DFT results

| Compound | Space group | System | Method | Formation energy from the elements [eV/atom] |
|---|---|---|---|---|
| Ca1 F5 Fe1 | P2$_1$/c, monoclinic | - | r²SCAN+U | -3.3 |
| Cd$_x$Zn$_{1-x}$GeP$_2$ (x = 0.375) | I$\bar{4}$2d, tetragonal | substitutionally disordered alloy | r2SCAN | -0.2 |
| F2 Fe1 O2 Sb1 | C2/c, monoclinic | - | r²SCAN+U | -2.1 |
| Cu2CdIn2Se5 | Cm | - | r²SCAN+rVV10 | -0.6 |